Simulation summary

Formula & Space group & Theory & Energy above hull [meV/atom] & Cohesive energy [eV/atom] & Density [g/cm³] & Formation energy with spin-orbit coupling [eV/atom] \\
\hline
C$_{14}$H$_{10}$IN & Cc & r2SCAN+rVV10 & 243 & 5.24 & 1.86 & 0.054 \\